## ZnIn₂ [Fm-3m, no. 225], In-site Tl (Tl_{In}), substitution level 1/16
r2SCAN results
ΔE_sub: 0.3 eV

## 2H-NbS2 [P63/mmc], Se substituting for Nb, 1 in 8
rev-vdW-DF2 results
remark: doubtful: it includes the strain energy of another functional's geometry
ΔE_sub: 4.8 eV

## La₂Pt₃AgSn₄ [P-4m2, no. 115], Sn-site Bi (Bi_{Sn}) (site 2 of 3), substitution level 1/16
PBEsol results
ΔE_sub: 0.9 eV

## CaSi₃ [I4/mmm, no. 139], Si-site Al (Al_{Si}) (site 2 of 2), substitution level 1/48
GAM results
remark: doubtful: it includes the strain energy of another functional's geometry
ΔE_sub: 0.5 eV

## cubic cadmium selenide [F-43m, no. 216], Cd-site Ru (Ru_{Cd}), substitution level 1/16
r2SCAN+D3(BJ)-ATM results
remark: doubtful: it includes the strain energy of another functional's geometry
ΔE_sub: 3.3 eV

## Nb2Cr3Al [R-3m], In substituting for Al, 1 in 4
HSE06 results
ΔE_sub: 1.9 eV

## SrPt2GaAl [I-4m2], Pd substituting for Pt, 1 in 10
r2SCAN results
ΔE_sub: 0.7 eV

## Ta₂V₂GeSi [P4mm, no. 99], Ge-site In (In_{Ge}), substitution level 1/4
HSE06 results
remark: doubtful: it includes the strain energy of another functional's geometry
ΔE_sub: 2.4 eV

## Ti₃SiN₂ [P6₃/mmc, no. 194], Si-site Sn (Sn_{Si}), substitution level 1/8
HSE06 results
ΔE_sub: 1.1 eV

## rock-salt tin telluride [Fm-3m, no. 225], Sn-site Tl (Tl_{Sn}), substitution level 1/16
SevenNet-l3i5 (machine-learned potential) results
ΔE_sub: -0.1 eV

## Be₁₇Hf₂ [R-3m, no. 166], Hf-site Ti (Ti_{Hf}), substitution level 1/4
HSE06 results
ΔE_sub: 0.4 eV

## In3GaSe4 [P-1], Cd substituting for In (site 3 of 3), 1 in 12
vdW-DF-C09 results
remark: doubtful: it includes the strain energy of another functional's geometry
ΔE_sub: 0.7 eV

## MAX-phase Ta₂GaC, C-site S (S_{C}), substitution level 1/8
HSE06 results
remark: doubtful
ΔE_sub: 2.7 eV

## CaPdPtGe₂ [I-4m2, no. 119], Pd-site Ni (Ni_{Pd}), substitution level 1/5
r2SCAN results
ΔE_sub: 0.4 eV

## Sc₂InAlC [P4/mmm, no. 123], In-site Ga (Ga_{In}), substitution level 1/6
r2SCAN+SOC results
remark: doubtful: it includes the strain energy of another functional's geometry
ΔE_sub: -0.2 eV

## Cu3AsS4 [Pmn21], Sn substituting for Cu (site 2 of 2), 1 in 12
PBEsol results
ΔE_sub: 0.9 eV

## In8P3As5 [Cm], Hg substituting for In (site 6 of 6), 1 in 16
r2SCAN+rVV10 results
ΔE_sub: 1.6 eV

## Sc₃GeN [Cmcm, no. 63], Sc-site Hf (Hf_{Sc}) (14-fold site), substitution level 1/18
r2SCAN results
ΔE_sub: 0.1 eV

## Pt2Ge [P31m], W substituting for Pt (11-fold site), 1 in 18
BEEF-vdW results
remark: doubtful: it includes the strain energy of another functional's geometry
ΔE_sub: 2.2 eV

## A15 tungsten, Sn on a lattice site (Sn_{W}) (14-fold site), substitution level 1/32
HSE06 results
ΔE_sub: 2.0 eV

## HfCuGaAl [Pmmm, no. 47], Ga-site In (In_{Ga}), substitution level 1/8
PBEsol results
ΔE_sub: 0.8 eV

## YNi₅B₂ [Immm, no. 71], Y-site Hf (Hf_{Y}), substitution level 1/4
MACE-MPA-0 (machine-learned potential) results
ΔE_sub: 0.2 eV

## RuAl₂ [I4/mmm, no. 139], Al-site Be (Be_{Al}), substitution level 1/18
mBEEF results
ΔE_sub: 0.8 eV

## Sr₂MgGa₃Sn₄ [C222, no. 21], Sn-site Bi (Bi_{Sn}) (site 1 of 3), substitution level 1/12
PBEsol results
ΔE_sub: 0.3 eV